We ran DFT-PBEsol on the band of the bend of OH bonded to Si (mixed with the Si-O stretch of OH bonded to Si; the lower in wavenumber of 2 such; one mode per cell) at the reacting site after the step O-H* + SiMe3(OMe) → O-SiMe2(OMe)* + CH4 on SiO2(101) (α-cristobalite, 4.9 single silanols/nm²) (slab model with a cell area of 1.6 nm²) (remark: such values missed their lab check in r2SCAN+rVV10; the product may have lower forms) and found that its harmonic normal-mode frequency is 879 cm⁻¹.
When Cl_i diffusion in molybdenum disilicide (I4/mmm) (path involves Si kick-out, forming Cl_Si) is calculated with DFT-r2SCAN (remark: not checked against measurements), the classical energy barrier to three-dimensional migration (no ZPE) is 1.59 eV and the ZPE-corrected migration barrier for 3D diffusion is 1.55 eV.